{"compound": "Fe2Co2Al7", "space_group": "I4/mmm", "method": "r²SCAN", "intermediate-to-maximum principal plasma frequency ratio": 1, "solar absorptance of a flat surface [%]": 52, "visible light transmittance of a film 10 nm thick [%]": 19, "negative of the ratio of the real to the imaginary part of the permittivity at 300 nm": 0.00, "reflectance R at λ = 300 nm [%]": 50, "polarised reflectance contrast ΔR at 300 nm [points]": 7}
{"compound": "Pd4InGe", "space_group": "Pnma", "method": "r²SCAN", "formation energy [eV atom⁻¹]": -0.5}
{"compound": "cubic F₆GaKRb₂", "method": "r²SCAN with independent particles and HSE06's gap", "Abbe value": 107.3, "spread in the absorption edge across light polarizations [eV]": 0.00, "high-frequency dielectric constant ε∞ in the independent-particle approximation": 2.04, "theoretical maximum solar cell efficiency for a film 500 nm thick [%]": 0.0, "linear absorption coefficient at a wavelength of 589 nm [per μm]": 0.00}
{"compound": "Ba₂MnSe₃", "space_group": "Pnma, no. 62", "method": "r²SCAN+rVV10", "B0 [GPa]": 42}
{"compound": "Hf3Al4C6", "space_group": "R-3m", "method": "Ziman's formula (on r²SCAN's electron-phonon coupling, with PBEsol's spin-orbit correction)", "d ln ρe-ph/dT at T = 300 K (r2SCAN, SOC-corrected where applicable) [% per K]": 0.488}
{"compound": "B₂SiV₅", "space_group": "I4/mcm, no. 140", "method": "r²SCAN", "ρ [g/cm^3]": 5.71, "energy relative to competing phases [meV/atom]": -41, "E_coh [eV atom⁻¹]": 5.81, "DOS at the Fermi level [per eV per atom]": 0.42}
{"compound": "Ga₂Sm₃Sn₃", "space_group": "Cmcm, no. 63", "system": "(130) surface plane", "method": "r²SCAN", "surface energy σ [J m-2]": 0.9}
{"compound": "GeSc₂Te₄", "space_group": "C2/m, no. 12", "method": "G0W0 from r²SCAN, before the exciton", "calculated G₀W₀ quasiparticle gap (excitonic effects neglected) [eV]": 0.99}
{"compound": "Lu₂Se", "space_group": "P6₃/mmc, no. 194", "method": "r²SCAN", "B0 [GPa]": 66}
{"compound": "As₂BaIn₂", "space_group": "P2/m, no. 10", "system": "temperature: 300, bands: hse06, carriers: electrons, doping: 18", "method": "perturbation theory (r²SCAN)", "ε_inf specified in the AMSET settings": 12.1}
{"compound": "Fe₄Ni₅Zn", "space_group": "Pmmm, no. 47", "method": "r²SCAN+DMFT at 600 K with a fixed double counting", "T_vis of a 10 nm metal film from DMFT [%]": 23, "band gap in the paramagnetic state (DMFT optics) [eV]": 0.0, "optical spectral weight ratio SW_DMFT/SW_band (0.5 eV cutoff) [%]": 62, "absorption coefficient at a wavelength of 5000 nm from dynamical mean-field theory [per μm]": 32.4, "reflectivity at 5000 nm (DMFT) [%]": 86, "share of incident solar energy absorbed by a flat surface in DMFT [%]": 30.7}
{"compound": "GeK₂O₁₅Si₆", "space_group": "Cc, no. 9", "method": "a fit to the RPA's screening (on r²SCAN's bands)", "inverse screening length [Å⁻¹]": 1.38}
{"compound": "AuBi₄Rh", "space_group": "P2₁/c, no. 14", "method": "r²SCAN+rVV10", "intermediate-to-maximum principal plasma frequency ratio": 0.96, "solar absorptance of a flat surface [%]": 33, "visible light transmittance of a film 10 nm thick [%]": 15, "negative of the ratio of the real to the imaginary part of the permittivity at 633 nm": 0.30, "reflectance R at λ = 633 nm [%]": 67, "polarised reflectance contrast ΔR at 633 nm [points]": 2}
{"compound": "Ir₃Zn₅", "space_group": "Cmmm, no. 65", "method": "Ziman's formula (on r²SCAN's electron-phonon coupling, with PBEsol's spin-orbit correction)", "d ln ρe-ph/dT at T = 300 K (r2SCAN, SOC-corrected where applicable) [% per K]": 0.347}
{"compound": "BiIn₄Te₃", "space_group": "Pm-3m, no. 221", "system": "spin-orbit: if heavy", "method": "the Boltzmann equation for a metal (on r²SCAN's electron-phonon coupling, with PBEsol's spin-orbit correction)", "phonon-limited electrical resistivity at 300 K [micro-ohm cm]": 24.04, "electrical resistivity due to phonon scattering at 300 K in the direction of highest conductivity (r²SCAN plus any spin-orbit coupling correction) [micro-ohm cm]": 24.04, "resistivity anisotropy ρ_max/ρ_min (r2SCAN, with any spin-orbit correction)": 1.00, "r2SCAN electron mean free path at 300 K, including any spin-orbit correction [nm]": 6.7, "τ_Drude (300 K, r2SCAN, SOC-corrected where applicable) [fs]": 6.2, "ρ(300 K) for 8 nm × 8 nm wire (r2SCAN, SOC-corrected where applicable) [micro-ohm cm]": 34.9}
{"compound": "AgHg2InTe4", "space_group": "I-42m", "method": "r²SCAN", "remark": "without scattering by electrons", "lattice contribution to the thermal conductivity along a at 300 K (Boltzmann transport, r2SCAN functional) [W/mK]": 0.84, "phonon thermal conductivity along b at 300 K from r²SCAN Boltzmann transport calculations [W/mK]": 0.84, "c-axis lattice thermal conductivity at 300 K from the Boltzmann transport equation with r2SCAN [W/mK]": 0.78, "r2SCAN-BTE orientationally averaged lattice thermal conductivity at 300 K in the isotopically pure limit [W/mK]": 0.82, "r2SCAN Boltzmann-transport lattice thermal conductivity κl along the best-conducting direction at 300 K [W/mK]": 0.84}